Q: What does HSE give for Ba2Sr2O3 (space group Cmm2)?
A: The mass density is 4.089 g/cm³, the average nearest-neighbor distance ⟨dNN⟩ is 2.462 Å, the lattice parameter a is 8.232 Å, the unit-cell parameter b is 8.397 Å, the c-axis length is 5.850 Å and the Ba–neighbour distance averaged over the 3 closest atoms is 2.556 Å.

Q: What does r²SCAN give for NaSnCl3 (space group R3c)?
A: The mass density is 2.736 g/cm³, the average nearest-neighbor distance ⟨dNN⟩ is 2.626 Å, the lattice parameter a is 7.390 Å, the c-axis length is 19.09 Å and the Sn–neighbour distance averaged over the 3 closest atoms is 2.596 Å.

Q: What does r²SCAN give for NiSnTe2 (space group R-3m)?
A: The mass density is 7.479 g/cm³, the average nearest-neighbor distance ⟨dNN⟩ is 2.796 Å, the lattice parameter a is 4.019 Å, the c-axis length is 20.60 Å and the mean distance between the nickel site and the 6 closest atoms is 2.692 Å.

Task: estimate the HSE result for AgAlS2 (space group P42/m).
Answer: mass density 2.675 g/cm³, average nearest-neighbor distance ⟨dNN⟩ 2.301 Å, lattice parameter a 6.467 Å, c-axis length 5.907 Å and mean distance between the sulfur site and the 3 closest atoms 2.311 Å
In experiments on AgAlS2 (chalcopyrite, I-42d), the density is 3.94 g/cm³.